At the r2SCAN shifted to the HSE06 gap level, F6 Nb1 Sn1 in #12 shows a static index of refraction (electronic only) of 1.60, an electronic dielectric constant of 2.57, a refractive index at 589 nm of 1.66, a long-wavelength birefringence of 0.033, a birefringence Δn at 589 nm of 0.055 and a photon energy hν at the 1 per micron onset of direct absorption of 2.28 eV.
According to r2SCAN+rVV10, Au1 Rb1 S2 Se1 U1 in #63 has a volume of 26.9 A^3/atom.